Compound & System & Functional & Remark & ΔE$_B$(Ga 1s, initial state) with respect to the pristine-film Ga average [eV] & Initial-state Ga 1s core-level shift (CLS) from the same atom's binding energy in the pristine structure [eV] \\
\hline
amorphous InGaZnO$_4$ (a-InGaZnO$_4$) & Ga atom (bonded to 4 O; 2.85 Å from the defect) at an O vacancy holding one H (charge +1; as H on metal; the missing O was bonded to 2 In and 1 Zn; nearest metals In at 2.1 Å, In at 2.1 Å, Zn at 2.3 Å, Ga at 2.9 Å and Zn at 3.1 Å) & DFT (r2SCAN) & not checked against measurements; a learned potential made the glass; the structure isn't a minimum in HSE06; without the cell's charged background, about 0.2 eV higher per unit of positive charge; with the core hole its sign may differ & 0.25 & 0.32 \\